| formula | case | method | remark | e²qQ/h of ⁴⁵Sc [MHz] | nuclear quadrupole coupling asymmetry η |
|---|---|---|---|---|---|
| monoclinic HfO2 | W-Sc pair (W_{Hf}–Sc_{Hf}), charge 0, spin 1/2, about C1 symmetry, nucleus: Sc with 7 O at 2.05 to 2.31 Å, part of the defect, 3.26 Å from the atom with the most spin | DFT-HSE06 | not checked against measurements | -12.9 | 0.47 |